DFT results

r2SCAN+rVV10 run on In1 Te5 (space group Cm, monoclinic) finished: mean energy of the filled tellurium 5p states measured from the Fermi level = -2.92 eV